First-principles data

oxygen interstitial (O_i) in amorphous In-Ga oxide with In:Ga = 1:5 (at a site where it rests at charge 0 as a peroxide ion, with O bonded to Ga at 1.96 Å, Ga at 1.98 Å, and O bonded to In at 2.06 Å, In at 2.26 Å) was studied in hybrid DFT (HSE06) (remark: a learned potential made the glass; not checked against measurements, and a related check on crystals missed; one site in one model), where its E(2−/0) - E_VBM equals 1.64 eV.
Within HISS, the point defect Ti(i) in monoclinic hafnium oxide (net spin 0 μB at charge 0 and 1 μB at charge -1) (remark: the spin is unsure; this method missed its lab check) is found to have an E(−/0) - E_VBM of 5.90 eV and an E_CBM - E(−/0) of 0.67 eV.